Computed values

1. bare Cu(111), reaction TiBr4 → TiBr3* + Br* at a full inhibitor layer of butanethiol (bound by BuSH → C4H9S* + ½ H2; 6.1 per nm²), 1.48 nm² cell: optB88-vdW//r²SCAN+rVV10 (remark: not checked against measurements; a product has no bond to the surface, and might desorb; includes a rearrangement of the surface; the inhibitors move aside, over an unknown barrier) energy of the adsorbed products relative to the separated reactants -0.70 eV
2. amorphous HfO2 surface bearing 6.7 OH groups per nm², reaction O-H* + HfCl4 → O-HfCl3* + HCl at a full inhibitor layer of FC6H4NH2 (bound by FC6H4NH2 + OH* → C6H5NF* + H2O; 3.3 per nm²), 1.19 nm² cell, gas at 10 Pa: transition-state theory on optB88-vdW//r²SCAN+rVV10 (remark: not checked against measurements; from a constrained structure, not a true saddle; one patch of a glass that a learned potential made; the top may be a constrained point on the way into the layer; with estimated vibrations) k_B T² d ln k/dT for the reaction from the adsorbed state at 250 °C 0.43 eV, log10 of the forward rate constant from the adsorbed state (s⁻¹) at 250 °C 9.6, log10 of the reactive sticking coefficient at 250 °C -0.9
3. bare W(110), tetrakis(dimethylamido)molybdenum adsorbed on a full inhibitor layer of butanethiol (bound by BuSH → C4H9S* + ½ H2; 6.1 per nm²), less one molecule per cell,, 1.48 nm² cell, gas at 10 Pa: transition-state theory on r²SCAN+rVV10 (remark: not checked against measurements; the reference layer relaxed to a lower form; with estimated vibrations) log10 of the equilibrium site occupancy (fraction of sites) by the intact molecule at 250 °C, neglecting reactions -10.1
4. clean (100) surface of TiN, reaction RuO4 → RuO3* + O* at a full inhibitor layer of acetic acid (bound by AcOH → C2H3O2* + ½ H2; 5.6 per nm²), less one molecule per cell,, 1.78 nm² cell, gas at 10 Pa: transition-state theory on rev-vdW-DF2//r²SCAN+rVV10 (remark: not checked against measurements; an unconfirmed saddle; its electronic state is in doubt; with estimated vibrations) k_B T² d ln k/dT for the reaction from the adsorbed state at 250 °C 0.75 eV, log10 of the forward rate constant from the adsorbed state (s⁻¹) at 250 °C 6.0, log10 k_r (reverse reaction, k_r in s⁻¹) at 250 °C 11.7, log10 of the forward turnover frequency in s⁻¹ at 250 °C, neglecting the reverse reaction 4.2
5. Co (0001), bare, tricarbonyl(trimethylenemethane)ruthenium adsorbed on a full inhibitor layer of butanal (bound by butanal → C4H7O* + ½ H2; 6.1 per nm²), less one molecule per cell,, 1.47 nm² cell: optB88-vdW//r²SCAN+rVV10 (remark: not checked against measurements; the reference layer relaxed to a lower form) molecular E_ads, negative for exothermic adsorption -0.50 eV
6. Si0.5Ge0.5(100) surface in which each Si–Ge dimer has OH on Si and H on Ge, with the OH alternating between the two sides of the row, HfCl4 adsorbed on a full inhibitor layer of (dimethylamino)trimethylsilane (bound by SiMe3(NMe2) + H* → SiC3H9* + C2H7N; 3.3 per nm²), less one molecule per cell,, 1.22 nm² cell: transition-state theory on HSE06-D3(BJ)//r²SCAN+rVV10 (remark: not checked against measurements; one random arrangement of the alloy; with estimated vibrations) E_a(molecular desorption, 250 °C) in the Arrhenius rate law 1.26 eV, log10(k_des/s⁻¹) for molecular desorption at 150 °C 2.8, log10(k_des/s⁻¹) for molecular desorption at 250 °C 5.7, log10(k_des/s⁻¹) for molecular desorption at 350 °C 7.7
7. amorphous Ta2O5 with 4.7 OH per nm², carrying the product of O-H* + Ru(acac)2(CO)2 → O-Ru(acac)(CO)2* + Hacac, reaction Ru(acac)(CO)2* + H2 → RuH(CO)2* + Hacac, 1.27 nm² cell: rev-vdW-DF2//r²SCAN+rVV10 (remark: not checked against measurements; a lower path may exist; one patch of a glass that a learned potential made; the precursor's own reaction is doubtful; the reference surface relaxed to a lower form; the slab has a lower form) activation barrier relative to the adsorbed state 1.71 eV, E_TS relative to the separated reactants 1.63 eV
8. Si(100)-(2×1), with one OH and one H on each dimer, and every OH on the same side of the row, tetrakis(dimethylamido)hafnium adsorbed on a full inhibitor layer of (dimethylamino)trimethylsilane (bound by SiMe3(NMe2) + H* → SiC3H9* + C2H7N; 3.4 per nm²), less one molecule per cell,, 1.18 nm² cell: transition-state theory on optB88-vdW//r²SCAN+rVV10 (remark: not checked against measurements; with estimated vibrations) E_a(molecular desorption, 250 °C) in the Arrhenius rate law 1.03 eV, log10(k_des/s⁻¹) for molecular desorption at 150 °C 6.8, log10(k_des/s⁻¹) for molecular desorption at 250 °C 9.2, log10(k_des/s⁻¹) for molecular desorption at 350 °C 10.8
9. Ru (0001), bare, tris(tert-butoxy)(hydroxy)silane adsorbed on a full inhibitor layer of (dimethylamino)trimethylsilane (bound by SiMe3(NMe2) → SiC5H14N* + ½ H2; 1.9 per nm²), 1.57 nm² cell: transition-state theory on r²SCAN+rVV10 (remark: not checked against measurements; with estimated vibrations) log10(A_des / s⁻¹) for molecular desorption at 250 °C 19.7
10. native cobalt oxide, modelled as wurtzite CoO(0001) with 5.7 bridging OH/nm², reaction O-H* + Ru(EtCp)2 → O-Ru(EtCp)* + EtCpH (Ru(EtCp)2 = bis(ethylcyclopentadienyl)ruthenium) at a full inhibitor layer of butylphosphonic acid (bound by BuPO3H2 → PC4H10O3* + H*; 2.8 per nm²), less one molecule per cell,, 1.40 nm² cell, gas at 10 Pa: transition-state theory on r²SCAN+rVV10 (remark: not checked against measurements; an unconfirmed saddle; with estimated vibrations) log10 of the attempt frequency for reaction from the adsorbed state in s⁻¹ at 250 °C 13.3
11. α-cristobalite SiO2(101) slab terminated with OCH3 at 4.9 groups/nm², reaction Mo(CO)6 → Mo(CO)5* + CO, 1.63 nm² cell: ωB97M-V//r²SCAN+rVV10 (remark: r2SCAN+rVV10 missed its lab check on barriers) E_TS relative to the separated reactants 0.72 eV
12. Mo (110), bare, tricarbonyl(trimethylenemethane)ruthenium adsorbed on a full inhibitor layer of ethanol (bound by EtOH → C2H5O* + ½ H2; 5.9 per nm²), less one molecule per cell,, 1.54 nm² cell, gas at 10 Pa: transition-state theory on optB88-vdW//r²SCAN+rVV10 (remark: not checked against measurements; it binds more strongly between the inhibitors; the reference layer relaxed to a lower form; with estimated vibrations) log10 of the equilibrium site occupancy (fraction of sites) by the intact molecule at 250 °C, neglecting reactions -10.2
13. AlN(0001), with NH2 on three in four of the top Al atoms and NH3 on the rest, carrying the product of RuCpEt(CO)2 → Ru(C5H5)Et(CO)* + CO, reaction Ru(C5H5)Et(CO)* + H2 → Ru(C5H5)Et(CO)(H2) (which leaves the surface, with the co-reactant's H-H bond parted), 1.00 nm² cell, gas at 10 Pa: transition-state theory on HSE06-D3(BJ)//r²SCAN+rVV10 (remark: not checked against measurements; the polar slab has an unscreened field; the precursor's own reaction is doubtful) log10 of the forward rate constant from the adsorbed state (s⁻¹) at 250 °C 6.1
14. clean c-TaN(100), distorted, acetic acid adsorbed, 1.54 nm² cell: RPBE//r²SCAN+rVV10 (remark: not checked against measurements; a structure isn't fully relaxed; its electronic state is in doubt; the ideal slab's distortion is peculiar to this cell) molecular E_ads, negative for exothermic adsorption -0.42 eV
15. hydroxylated (0001) surface of hexagonal La2O3 with 10.0 OH groups per nm², tetrakis(dimethylamido)hafnium adsorbed on a full inhibitor layer of butanethiol (bound by BuSH + OH* → C4H9S* + H2O; 5.8 per nm²), less one molecule per cell,, 1.20 nm² cell, gas at 10 Pa: transition-state theory on rev-vdW-DF2//r²SCAN+rVV10 (remark: not checked against measurements; the slab has a lower form; the surface has many forms, and lower ones may exist; with estimated vibrations) log10 of the equilibrium site occupancy (fraction of sites) by the intact molecule at 250 °C, neglecting reactions -10.1